Computed values

compound; symmetry; system; theory; remark; result; expt.
magnesium germanium nitride (MgGeN₂); P3m1, no. 156; -; DFT-PBEsol; -; "elastic stiffness constant C33 281.1 GPa; elastic stiffness constant C44 55.06 GPa; VRH Poisson's ratio 0.280; isotropic aggregate V_P 7.363 km/s; transverse acoustic velocity v_T in polycrystalline form 4.071 km/s; Debye temperature from elastic constants 590.3 K"; -
TiMoS₄; P6̄m2, no. 187; -; GFN1-xTB (tight binding); doubtful: it relaxed to a cell whose proportions differ from the given one's by over 8%; "elastic stiffness constant C33 80.89 GPa; elastic stiffness constant C44 3.67 GPa"; -
NaLaTi2O6; P4/mmm; -; DFT-PBE; -; "elastic stiffness constant C33 310.0 GPa; elastic stiffness constant C44 81.02 GPa; VRH Poisson's ratio 0.278; isotropic aggregate V_P 7.813 km/s; transverse acoustic velocity v_T in polycrystalline form 4.331 km/s; Debye temperature from elastic constants 628.8 K"; -
BaHg₂P₂; P3̄m1, no. 164; -; DFT-PBEsol; -; "elastic stiffness constant C33 96.69 GPa; elastic stiffness constant C44 12.36 GPa; VRH Poisson's ratio 0.323; isotropic aggregate V_P 3.436 km/s; transverse acoustic velocity v_T in polycrystalline form 1.756 km/s; Debye temperature from elastic constants 200.7 K"; -
chalcopyrite AgAlS2; I-42d; -; DFT-PBE; -; "elastic stiffness constant C33 73.07 GPa; elastic stiffness constant C44 9.25 GPa; VRH Poisson's ratio 0.406; isotropic aggregate V_P 4.635 km/s; transverse acoustic velocity v_T in polycrystalline form 1.840 km/s; Debye temperature from elastic constants 222.0 K"; -
Sr₂ZrSnO₆; P4/mmm, no. 123; -; DFT-PBEsol; -; "elastic stiffness constant C33 319.2 GPa; elastic stiffness constant C44 78.40 GPa"; -
cadmium titanate (CdTiO₃); R3c, no. 161; -; DFT-r2SCAN; -; "elastic stiffness constant C33 179.3 GPa; elastic stiffness constant C44 56.25 GPa; VRH Poisson's ratio 0.305; isotropic aggregate V_P 6.265 km/s; transverse acoustic velocity v_T in polycrystalline form 3.319 km/s; Debye temperature from elastic constants 492.1 K"; CdTiO3 (perovskite structure, Pnma): longitudinal speed of sound = 7.36 km/s (polycrystal, bulk density 6.11 g/cm3), transverse speed of sound = 3.94 km/s (polycrystal, bulk density 6.11 g/cm3)
ScGaO₃; R3c, no. 161; -; DFT-PBEsol; -; "elastic stiffness constant C33 253.4 GPa; elastic stiffness constant C44 74.48 GPa; VRH Poisson's ratio 0.318; isotropic aggregate V_P 7.553 km/s; transverse acoustic velocity v_T in polycrystalline form 3.902 km/s; Debye temperature from elastic constants 592.6 K"; -
GeSi₂C₃; P6₃mc, no. 186; lattice parameters set to SnSi₂C₃ values; DFT-r2SCAN; -; "elastic stiffness constant C33 377.0 GPa; elastic stiffness constant C44 140.2 GPa; VRH Poisson's ratio 0.064; isotropic aggregate V_P 9.545 km/s; transverse acoustic velocity v_T in polycrystalline form 6.515 km/s; Debye temperature from elastic constants 919.1 K"; -
Cs₂BrI; P4/mmm, no. 123; -; DFT-PBE; -; "elastic stiffness constant C33 23.95 GPa; elastic stiffness constant C44 3.71 GPa"; -
InP; R-3m; -; PBE+D3(BJ); -; "elastic stiffness constant C33 140.1 GPa; elastic stiffness constant C44 24.84 GPa"; -
Ba₂ZrSnO₆; P4/mmm, no. 123; -; DFT (LDA); -; "elastic stiffness constant C33 333.0 GPa; elastic stiffness constant C44 93.96 GPa; VRH Poisson's ratio 0.238; isotropic aggregate V_P 6.707 km/s; transverse acoustic velocity v_T in polycrystalline form 3.932 km/s; Debye temperature from elastic constants 537.1 K"; -
ScInN₂; P4/mmm, no. 123; -; DFT-PBE; -; "elastic stiffness constant C33 275.5 GPa; elastic stiffness constant C44 125.6 GPa"; -
WC-type tantalum nitride; -; -; DFT-PBEsol; -; "elastic stiffness constant C33 858.0 GPa; elastic stiffness constant C44 255.3 GPa"; -
Ga₂TeSe; R3m, no. 160; -; PBE+D3(BJ); -; "elastic stiffness constant C33 34.29 GPa; elastic stiffness constant C44 10.21 GPa; VRH Poisson's ratio 0.249"; -
CdZn₂Te₃; P3m1, no. 156; -; DFT-r2SCAN; -; "elastic stiffness constant C33 88.11 GPa; elastic stiffness constant C44 17.84 GPa; VRH Poisson's ratio 0.305; isotropic aggregate V_P 3.594 km/s; transverse acoustic velocity v_T in polycrystalline form 1.903 km/s; Debye temperature from elastic constants 202.8 K"; -